Computed values

| crystal | space group | system | method | remark | magnetic moment [μB per atom] |
|---|---|---|---|---|---|
| Sr₂RuAlO₆ (strontium ruthenium aluminum oxide) | #225 | +1% isotropic strain within the (001) plane | BEEF-vdW | not the ground state | 0.3 |
| Cu-Fe compound Cu₅Fe | #65 | - | PBEsol | - | 0.4 |
| ScFeC₂ (scandium iron carbide) | #129 | - | PBEsol+SOC | - | 0.2 |
| Fe-Ir-Pd compound Fe₄IrPd₃ | #123 | - | HISS | - | 1.9 |
| UNiP₂ (uranium nickel phosphide) | #129 | +1.5% equibiaxial strain in (001), other strain components zero | r2SCAN | - | 0.4 |
| FePdMg₂N (iron palladium magnesium nitride) | #123 | - | HSE06 | - | 0.6 |
| Hf-Co-Fe compound Hf₂Co₃Fe | #166 | - | PBEsol | - | 0.5 |
| Sr₃NbFe₂S₉ (strontium niobium iron sulfide) | #164 | - | mBEEF | - | 0.6 |
| Ni8CuAu3 | P-6m2 | at 3 GPa | GAM | doubtful | 0.4 |
| Fe-Pt-Ni compound FePt₂Ni | #47 | - | r2SCAN | - | 1.2 |
| Mn-Fe compound MnFe₃ | #59 | - | mTASK | - | 2.9 |
| Co-Cu compound CoCu₃ | #221 | collinear uudd ordering | r2SCAN | - | 0.0 |
| YHf4Mn5 | P4/mmm | - | r2SCAN | - | 0.9 |
| Zr3CrN4 | R-3m | - | PBEsol | - | 0.2 |
| Ag-Rh-Co compound Ag₃RhCo₆ | #156 | - | PBEsol | - | 1.0 |
| AcFeO₆Br | #149 | using the AcFeO₆I cell parameters | MGGAC | doubtful | 0.2 |
| NdSb₂O₄Cl | #123 | - | BEEF-vdW | - | 0.4 |
| La-Fe-Al compound LaFe₄Al₈ | #139 | under 5 GPa | PBEsol | - | 0.4 |
| ScPt2Ni | I4/mmm | - | HISS | - | 0.3 |
| ZnCuAl₄O₈ (zinc copper aluminum oxide) | #216 | under 4 GPa | mBEEF | - | 0.1 |
| Mn-Ir-Pd-Ni compound Mn₃Ir₂PdNi₆ | #25 | - | r2SCAN | - | 1.2 |
| Mn-Pt-Pd-Co compound MnPt₂PdCo₂ | #99 | - | PBEsol | - | 1.1 |
| Nb-Cr-Pt compound NbCrPt₁₄ | #2 | - | r2SCAN+rVV10 | - | 0.2 |
| CsScMnI₆ (cesium scandium manganese iodide) | #149 | -1.5% isotropic strain within the (0001) plane | LDA | - | 0.6 |